We ran r²SCAN+rVV10 on the reaction Ru(tmm)(CO)3 → Ru(tmm)(CO)2* + CO* (Ru(tmm)(CO)3 = tricarbonyl(trimethylenemethane)ruthenium) at a full inhibitor layer of diethyl sulfide (bound by Et2S → C2H5S* + C2H5*; 2.5 per nm²) on clean (0001) surface of ruthenium (1.57 nm² supercell) (remark: the inhibitors move aside, over an unknown barrier) and found that its qB(reacting C, TS) from Bader charge analysis is 0.57 e.
When the reaction Ru(C6H6)(chd) → C12H13Ru* + H* (by C-H scission; Ru(C6H6)(chd) = (benzene)(1,3-cyclohexadiene)ruthenium) on clean (111) surface of copper (0.88 nm² supercell) is calculated with r²SCAN+rVV10, the qB(reacting C, TS) from Bader charge analysis is -0.32 e and the qB(reacting H, TS) from Bader charge analysis is -0.12 e.